Calculated properties

reaction Ir(acac)(CO)2* → Ir(acac)(CO)* + CO* on Ir(111) precovered with 6.2 CH3 per nm², 1.61 nm² cell, acac: acetylacetonate | optB88-vdW//rev-vdW-DF2 (remark: the same calculation in rev-vdW-DF2 missed its lab check on clean surfaces' barriers) | activation energy from the adsorbed reactant 0.38 eV | ETS − E(gas-phase reactant) -1.30 eV | transition-state destabilisation relative to the clean surface, both energies referenced to the gas (positive = less stable) 1.25 eV